HSE06 on r²SCAN geometries predicts that an In atom (bonded to 5 O at 2.05 to 2.15 Å) in low-density amorphous structure of InGaZnO$_{4}$ at 4.75 grams per cubic centimetre (quenched sample no. 6, free of defects) (remark: such values missed their lab check, which had only other elements; a learned potential made the glass) has a quadrupole coupling C_Q of ¹¹⁵In of 172 MHz.